Calculated properties

C9H3BCl4F2N2 (P-1)
functional: r2SCAN+rVV10
formation energy: -0.46 eV per atom

Y2Mn3Al (R-3m)
functional: DFT (r2SCAN)
formation energy: -0.23 eV per atom

CsK2Ag3Bi2 (R-3m)
functional: r2SCAN+rVV10
formation energy: -0.34 eV per atom

Mo2RhIr5 (Amm2)
functional: DFT (r2SCAN)
formation energy: -0.35 eV per atom

PdSnGe (F-43m)
functional: DFT (r2SCAN)
formation energy: -0.21 eV per atom

Nb3Ir2Pt (P4/mmm)
functional: DFT (r2SCAN)
formation energy: -0.63 eV per atom

C12H12CdN4O5S (P-1)
functional: r2SCAN+rVV10
formation energy: -0.36 eV per atom

Sr2Ni3 (Cmce)
functional: DFT (r2SCAN)
formation energy: 0.04 eV per atom

LaCrUO6 (P-31c)
functional: r2SCAN+U
formation energy: -3.18 eV per atom

Ni8RuTe8 (Fm-3m)
functional: DFT (r2SCAN)
formation energy: -0.22 eV per atom

Na2ErSbTe4 (P2/m)
functional: r2SCAN+rVV10
formation energy: -1.04 eV per atom

NaTl2AlBr6 (P-3m1)
functional: r2SCAN+rVV10
formation energy: -1.22 eV per atom

Sr3HfGe2O9 (P-3m1)
functional: DFT (r2SCAN)
formation energy: -2.86 eV per atom

V5Ru6Rh (Immm)
functional: DFT (r2SCAN)
formation energy: -0.27 eV per atom

Ni6GaAl (P4/mmm)
functional: DFT (r2SCAN)
formation energy: -0.35 eV per atom

Ba8RhPd3 (C222)
functional: DFT (r2SCAN)
formation energy: -0.39 eV per atom

MnTiTeO6 (P-31c)
functional: r2SCAN+U
formation energy: -2.10 eV per atom

Rb5KAt6 (C2/m)
functional: r2SCAN+rVV10
formation energy: -1.51 eV per atom

V2Mo3Ru (I4_1/amd)
functional: DFT (r2SCAN)
formation energy: -0.12 eV per atom

Zr4NiCuP2 (Pm)
functional: DFT (r2SCAN)
formation energy: -1.01 eV per atom

RbPrSeS (R3m)
functional: r2SCAN+rVV10
formation energy: -2.06 eV per atom

Sb2TeSe5 (Cmcm)
functional: r2SCAN+rVV10
formation energy: -0.06 eV per atom

Y3MnGaS7 (P6_3)
functional: DFT (r2SCAN)
formation energy: -1.86 eV per atom

UFe2Zn20 (Fd-3m)
functional: DFT (r2SCAN)
formation energy: -0.05 eV per atom